Computed values

Sr3GeO5 (P-43m), neutral vacant Ge site, 36-atom supercell
functional: Hartree-Fock
calculated largest gap near EF: 10.39 eV
calculated gap between the highest occupied and lowest unoccupied levels: 10.39 eV

Y6AsSe5(010) (C2/m), slab thickness = 12.1 Å
functional: HSE12s
calculated energy gap: 0.00 eV

RhIn4 (P4/mmm)
functional: HSE06 hybrid DFT
density of states within about 0.2 eV of the Fermi energy: 0.448 states/eV per atom

RuCu4Al5 (Cm), neutral Cu-on-Al antisite (next to 3 Al, 7 Cu and 1 Ru), 30-atom supercell
functional: DFT (PBEsol)
density of states within about 0.4 eV of the Fermi energy: 0.356 states/eV per atom